At the HSE level, an In atom occupying an Y lattice site (In_Y) in rhombohedral yttrium oxyfluoride (remark: this charge state isn't settled) shows a nearest-neighbor In-O distance (charge state -2) of 2.45 Å and an off-center distance of the In dopant, charge state -2 of 0.03 Å. According to r²SCAN, an O atom (bonded to 2 In and 1 Zn; 3.60 Å from the defect) at an O vacancy (charge 0; the missing O was bonded to 3 In; nearest metals In at 1.8 Å, In at 1.9 Å, In at 2.7 Å, Zn at 3.0 Å and Zn at 3.3 Å) in a-InZnO (In:Zn = 1:1) (remark: such values missed their lab check; a learned potential made the glass) has a nuclear quadrupole coupling constant C_Q of ¹⁷O of 4.40 MHz and a quadrupolar asymmetry parameter ηQ of 0.56. At the optB88-vdW//rev-vdW-DF2 level, the formation of cyclo[C(CH3)(SiH2)CHCHCHCH]* and H* from cyclo[C(CH3)(SiH3)CHCHCHCH]* on the Sc/Si-terminated ScSi(010) slab (bulk axes c < a < b) (remark: not checked against measurements; the program warned about an electronic state) shows a reaction energy at infinite separation of the adsorbed species of -0.16 eV. At the HSE06 (relaxed in HSE06) + transition-state theory with r²SCAN prefactors level, H_i in a-In-Ga-O (In:Ga = 1:2) (180-atom sample no. 2) (remark: a learned potential made the glass; the activation energy is too high, to judge by measurements) shows a log10 of the defect diffusion coefficient in cm²/s for charge state +1 at 100 °C of -18.4, a log10 of the defect diffusion coefficient in cm²/s for charge state +1 at 200 °C of -14.8, a log10 of the defect diffusion coefficient in cm²/s for charge state +1 at 300 °C of -12.4 and a log10 of the defect diffusion coefficient in cm²/s for charge state +1 at 400 °C of -10.8. At the scalar-relativistic ωB97M-V level, the Cr–W pair (neutral atoms, isolated) (lowest electronic state found, relative to the separate atoms) (remark: not checked against measurements; lacks spin-orbit coupling, which matters here) shows an interaction potential at an internuclear distance of 1.6 Å of 2.014 eV, an interaction potential at an internuclear distance of 1.8 Å of -0.535 eV and an interaction potential at an internuclear distance of 2 Å of -1.195 eV. At the r²SCAN-D4//ωB97X-D3(BJ) level, the gas-phase dissociation WF6(PMe3) → WF5(PMe3) + F (remark: not checked against measurements) shows an energy required to break the bond at T = 0 K of 4.36 eV. At the HSE06-D3(BJ)//r²SCAN+rVV10 level, a full inhibitor layer of phenol (bound by phenol + OH* → C6H5O* + H2O) on OH-terminated amorphous SiO2 (4.1 OH nm⁻²) (1.45 nm² cell, 4.1 molecules per nm²) (remark: r2SCAN+rVV10 missed its lab check on layers' densities and losses; one patch of a glass that a learned potential made; the slab has a lower form; this layer may not form) shows a reaction energy per molecule, averaged over the layer of -0.17 eV and a reaction energy of putting back the most weakly held molecule of 0.23 eV. At the harmonic transition-state theory on r²SCAN+rVV10//rev-vdW-DF2 level, SiF2* → SiF* + F* on Mo(111) (remark: the same calculation in rev-vdW-DF2 missed its lab check on barriers) shows a log10 of the forward rate constant in s⁻¹ at 200 °C of 9.8, a log10 of the forward rate constant in s⁻¹ at 300 °C of 10.3, a log10 of the forward rate constant in s⁻¹ at 400 °C of 10.7, a log10 of the reverse rate constant in s⁻¹ at 300 °C, per site at unit coverages of 7.6 and a log10 of the reactive uptake coefficient per gas-surface collision at T = 300 °C of 0.0.